1. W (110), bare, reaction SiMe3Cl → C3H8ClSi* + H* (by C-H scission; SiMe3Cl = chlorotrimethylsilane), supercell area of 1.13 nm²: r2SCAN+rVV10 Bader charge of the reacting W atom at the transition state 0.25 e, Bader charge of the reacting C atom at the transition state -1.05 e, Bader charge of the reacting H atom at the transition state -0.14 e